First-principles data

The reaction Ti-O + H2 → Ti-H + H-O of one molecule with one Ti-O bond in non-crystalline TiO₂ (breaking one 1.87 Å bond, chosen for its low saddle-point energy, between an attacked Ti with 5 O ligands and a leaving O linking 3 Ti at 101° and 124° to the bond) was studied in PBE0-D3(BJ) on r2SCAN+rVV10 geometries (remark: barely checked against measurements; a learned potential made the glass; other bonds change too; probably about 0.2 eV too low, to judge by coupled cluster on molecules; the search is unsure in glasses with a metal; reducing the cations instead may be far more favourable; includes the molecule's move from another atom, where it may react more easily; the attacked bond doesn't fully break), where its barrier height from the molecule's lowest-energy configuration adjacent to the bond equals 0.48 eV.

Within r2SCAN-D4/SMD//B3LYP-D4, the aqueous cleavage of the Si-N bond of Si(NH2)2F-NHSiH3 (a cluster model of silicon nitride) by acid hydrolysis with H3O⁺ (6 further explicit waters, etchant at 1 mol/L, associative path) (remark: this method missed its lab check; in ωB97M-V/SMD it lies below a neighboring minimum, so is no barrier from that side) is found to have a relative Gibbs energy of TS2 (2 H transfers, 25 °C, separated reactants = 0) of -31.2 kJ/mol and a ΔG (separated reactants → TS5, H transfer, T = 25 °C) of -58.7 kJ/mol.

Within r2SCAN on HSE06 geometries, the point defect Cuᵢ in alpha-Al₂O₃ (R-3c, #167) (charge 0, spin 1/2, about C1 symmetry, nucleus: O with 4 Al at 1.80 to 2.21 Å and 1 Cu at 2.22 Å, 2.21 Å from the atom with the most spin) (remark: this charge is never the stable one; in a test radical the isotropic part was over 25% off the all-electron value) is found to have a ¹⁷O A_iso of -177 MHz and a ¹⁷O dipolar hyperfine coupling T (A∥ = a_iso + 2T) of -15.0 MHz.

Within LC-ωPBE-D3(BJ)/SMD//B3LYP-D4, aqueous-phase Zr–N bond scission by F⁻ in the model cluster Zr(OH)₃-NH₂ for the oxidised surface of zirconium nitride (extra explicit waters: 3, etchant: 1 M, path: new group binds to the metal first) (remark: this method missed its lab check; the change with temperature is unreliable; the metal has fewer neighbors than in many solids, so may react far more easily than its film; the metal may hold too few waters; ωB97M-V's barriers on metals are below measured ones) is found to have a log10 of the reaction rate per bond in 1/s from the Eyring equation at 80 °C with 1 M etchant of 6.7.